DFT results

formula; symmetry; case; method; remark; result
HfSiO4; I41/amd; Co on Hf's site, charge +1, spin 3, about C1 symmetry, nucleus: Co with 5 O at 1.93 to 2.13 Å, part of the defect and with the most spin; r²SCAN on HSE06 geometries; "not checked against measurements; a lower, rearranged state exists; the ground state is unsure"; CQ(⁵⁹Co) 132 MHz
hexagonal La2O3; P-3m1; cobalt-for-lanthanum substitution (CoLa), charge +2, spin 3, about Cs symmetry, nucleus: Co with 4 O at 1.79 to 1.84 Å, part of the defect and with the most spin; r²SCAN on HSE06 geometries; "not checked against measurements; a lower, rearranged state exists"; CQ(⁵⁹Co) 70.0 MHz
α-Al2O3; R-3c; cobalt interstitial (Co_{i}), charge +1, spin 1, about S6 symmetry, nucleus: Co with 6 O at 2.05 Å and 2 Al at 2.18 Å, part of the defect and with the most spin; HSE06 hybrid DFT; not checked against measurements; "CQ(⁵⁹Co) 13.1 MHz; asymmetry parameter η 0.00"
cassiterite (SnO2); -; cobalt-for-tin substitution (CoSn), charge -1, spin 2, about D2h symmetry, nucleus: Co with 6 O at 2.01 to 2.04 Å, part of the defect and with the most spin; DD-PBE0 on HSE06 geometries; not checked against measurements; CQ(⁵⁹Co) 220 MHz
antiferrodistortive SrTiO3; -; cobalt-for-titanium substitution (CoTi), charge -1, spin 2, about C1 symmetry, nucleus: Co with 6 O at 1.85 to 2.03 Å, part of the defect and with the most spin; HSE06 hybrid DFT; "not checked against measurements; the ground state is unsure; some of the distortion may be the host's own"; "CQ(⁵⁹Co) 175 MHz; asymmetry parameter η 0.01"